formula & system & method & remark & electronic energy of the post-reaction complex with respect to the separated reactants [kJ mol⁻¹] \\
\hline
reaction in which HF, acting with the H3O⁺ cation, splits the In–O bond of In(OH)2(H2O)–OSi(OH)3 (a cluster model of indium silicate) in water & 3 further explicit waters, etchant at 1 mol/L, its parts already together, a path on which the metal first binds the new group & ωB97M-V/SMD//B3LYP-D4 & this method missed its lab check; includes the metal's uptake of water; the metal may hold too few waters; forms with a further bridge, which can be much lower, were left out & -182.8 \\
aqueous Ti-O scission with F⁻ as the etching species (TiF3-OTi(OH)3 cluster for TiO2) & 3 further explicit waters, etchant at 1 mol/L, a path on which the metal first binds the new group & ωB97M-V/SMD//B3LYP-D4 & this method missed its lab check; includes the metal's uptake of water; the metal may hold too few waters; forms with a further bridge, which can be much lower, were left out & -132.4 \\
aqueous reaction Si(NH2)3-NH2 + F⁻ (Si–N cleavage, SiN_x cluster model) & 2 further explicit waters, etchant at 1 mol/L, associative path & ωB97M-V/SMD//B3LYP-D4 & this method missed its lab check & -72.5 \\
the aqueous cleavage of the Ga-As bond of Ga(OH)2(H2O)-AsH2 (a cluster model of GaAs) by acid hydrolysis with H3O⁺ & 2 further explicit waters, etchant at 1 mol/L, hydrolysis & ωB97M-V/SMD//B3LYP-D4 & this method missed its lab check; includes the metal's uptake of water; the metal may hold too few waters & -64.1 \\
Al–As bond cleavage in AlCl2(H2O)-AsH2 (a cluster model of AlAs) by H3PO4 in aqueous solution & 3 further explicit waters, etchant at 1 mol/L, a path on which the metal first binds the new group & ωB97M-V/SMD//B3LYP-D4 & this method missed its lab check; includes the metal's uptake of water; the metal may hold too few waters & -180.3 \\
peroxyacetic acid oxidation of the Si-Si bond in Si(OH)3-Si(SiH3)2GeH3, a cluster model of SiGe, in water & 3 further explicit waters, etchant at 1 mol/L, multistep oxidation & ωB97M-V/SMD//B3LYP-D4 & this method missed its lab check & -580.6 \\
acid hydrolysis of the Si–N bond in the silicon nitride cluster model Si(NH2)3-NH2 by H3O⁺ in aqueous solution & 1 further explicit water, etchant at 1 mol/L, associative path & ωB97M-V/SMD//B3LYP-D4 & this method missed its lab check; with so few waters the separated reactants lie too high, so the etchant seems too reactive & -235.1 \\
the aqueous cleavage of the Si-H bond of Si(SiH3)(OH)2-H (a cluster model of silicon) by NH2O⁻ & 3 further explicit waters, etchant at 1 mol/L, associative path & ωB97M-V/SMD//B3LYP-D4 & this method missed its lab check & -137.5 \\